| Crystal | Space group | Case | Method | Remark | Result |
|---|---|---|---|---|---|
| Ti5GaSb2 | I4/mcm | (101) surface, 11.5 Å film | DFT (r2SCAN) | - | average nearest-neighbor distance ⟨d$_{NN}$⟩ 2.694 angstrom; slab thickness between the outermost nuclei 10.34 angstrom; minimum nearest-neighbour distance 2.608 angstrom |
| tetragonal LaZnNiGe$_2$ | I$\bar{4}$m2, no. 119 | (100) surface, 4.1 Å thick film | DFT (r2SCAN) | - | average nearest-neighbor distance ⟨d$_{NN}$⟩ 2.525 angstrom; slab thickness between the outermost nuclei 2.951 angstrom; minimum nearest-neighbour distance 2.366 angstrom |
| hexagonal Ca$_3$PtAl$_3$Sn$_2$ | P$\bar{6}$2m, no. 189 | (10$\bar{1}$0) surface, 12.5 Å thick film | DFT (r2SCAN) | - | average nearest-neighbor distance ⟨d$_{NN}$⟩ 2.820 angstrom; slab thickness between the outermost nuclei 11.41 angstrom; minimum nearest-neighbour distance 2.649 angstrom |
| Mn$_2$FeGa | - | (110) surface slab, approximately 8 Å thick, with Sn on the outermost Ga sites | DFT (PBEsol) | doubtful | average nearest-neighbor distance ⟨d$_{NN}$⟩ 2.396 angstrom; distance between the outermost atomic planes 7.022 angstrom; distance from a substituted site to the nearest host atom in the film 2.556 angstrom |
| tetragonal ScTaGa | P4/nmm, no. 129 | (100) surface, 9.7 Å thick film | DFT (r2SCAN) | - | average nearest-neighbor distance ⟨d$_{NN}$⟩ 2.761 angstrom; slab thickness between the outermost nuclei 7.887 angstrom; minimum nearest-neighbour distance 2.715 angstrom |
| Heusler ZrNi$_2$Ga | Fm$\bar{3}$m, no. 225 | (110) surface, 10.7 Å thick film | DFT (r2SCAN) | - | average nearest-neighbor distance ⟨d$_{NN}$⟩ 2.543 angstrom; slab thickness between the outermost nuclei 8.839 angstrom; minimum nearest-neighbour distance 2.491 angstrom |
| C14 Laves phase ScTc$_2$ | - | (10$\bar{1}$0) surface, 4.5 Å thick film | DFT (r2SCAN) | - | average nearest-neighbor distance ⟨d$_{NN}$⟩ 2.550 angstrom; slab thickness between the outermost nuclei 2.941 angstrom; minimum nearest-neighbour distance 2.217 angstrom |
| monoclinic Mg$_2$La$_8$In | C2/m, no. 12 | (110) surface, 10.4 Å thick film | DFT (r2SCAN) | - | average nearest-neighbor distance ⟨d$_{NN}$⟩ 3.298 angstrom; slab thickness between the outermost nuclei 9.327 angstrom; minimum nearest-neighbour distance 3.078 angstrom |
| Hf$_2$Pd$_2$Au | - | (001) surface slab, ≈10-Å-thick layer with the outermost Au substituted by Ni, indices in the ordered crystal's lattice basis | DFT (PBEsol) | - | average nearest-neighbor distance ⟨d$_{NN}$⟩ 2.646 angstrom; distance between the outermost atomic planes 7.159 angstrom; distance from a substituted site to the nearest host atom in the film 2.588 angstrom |
| monoclinic Fe$_2$Ir$_5$Ni$_2$ | C2/m, no. 12 | (110) surface, 10.6 Å thick film | DFT (r2SCAN) | not the ground state | average nearest-neighbor distance ⟨d$_{NN}$⟩ 2.536 angstrom; slab thickness between the outermost nuclei 9.720 angstrom; minimum nearest-neighbour distance 2.426 angstrom |
| UAuSn | P63/mmc | (11-20) surface, 7.5 Å film | DFT (PBEsol) | - | average nearest-neighbor distance ⟨d$_{NN}$⟩ 2.884 angstrom; slab thickness between the outermost nuclei 5.237 angstrom; minimum nearest-neighbour distance 2.882 angstrom |
| orthorhombic Cs$_2$IrOCl$_5$ | Cmcm, no. 63 | (001) surface, 8.6 Å thick film | hybrid DFT (HSE06) | - | average nearest-neighbor distance ⟨d$_{NN}$⟩ 2.482 angstrom; slab thickness between the outermost nuclei 7.582 angstrom; minimum nearest-neighbour distance 1.761 angstrom |
| tetragonal CrMn$_2$Si | P4/mmm, no. 123 | (110) surface, 5.9 Å thick film | DFT (PBEsol) | doubtful | average nearest-neighbor distance ⟨d$_{NN}$⟩ 2.375 angstrom; slab thickness between the outermost nuclei 4.428 angstrom; minimum nearest-neighbour distance 2.341 angstrom |
| ScPd$_7$Ge$_2$ | - | (100) surface slab, ≈8-Å-thick layer with the outermost Pd substituted by Pt, indices in the ordered crystal's lattice basis | DFT (PBEsol) | - | average nearest-neighbor distance ⟨d$_{NN}$⟩ 2.520 angstrom; distance between the outermost atomic planes 6.402 angstrom; distance from a substituted site to the nearest host atom in the film 2.457 angstrom |
| monoclinic BaScCuTe$_3$ | P2$_1$/m, no. 11 | (001) surface, 9.2 Å thick film | hybrid DFT (HSE06) | - | average nearest-neighbor distance ⟨d$_{NN}$⟩ 2.863 angstrom; slab thickness between the outermost nuclei 6.988 angstrom; minimum nearest-neighbour distance 2.658 angstrom |
| tetragonal TiNb$_2$Ga$_4$ | I4/mmm, no. 139 | (101) surface, 12.6 Å thick film | DFT (r2SCAN) | - | average nearest-neighbor distance ⟨d$_{NN}$⟩ 2.653 angstrom; slab thickness between the outermost nuclei 10.88 angstrom; minimum nearest-neighbour distance 2.595 angstrom |